{"compound": "bare, unpassivated (101) surface of the anatase polymorph of TiO2", "system": "Cl atom (bonded to Mo; one of 2 alike) of intact adsorbed MoOCl4, at a coverage of 0.86/nm²", "method": "r²SCAN+rVV10", "remark": "partly dissociated, with a bond stretched by over 18%; at best metastable, as a reacted form is lower", "bond distance R(Cl–Mo) [Å]": 2.28, "Δz above the uppermost heavy atom of the adsorbate-free surface [Å]": 4.1}
{"compound": "hydroxylated monoclinic ZrO2(-111), with 4.5 bridging OH per nm²", "system": "Cl atom (bonded to Mo, and to Zr of the surface; one of 2 alike) of intact adsorbed MoOCl4, coverage 0.75 per nm²", "method": "r²SCAN+rVV10", "remark": "a bond of the surface opens", "bond distance R(Cl–Mo) [Å]": 2.60, "Cl–Zr(surf) bond length [Å]": 2.64, "Δz above the uppermost heavy atom of the adsorbate-free surface [Å]": 1.4}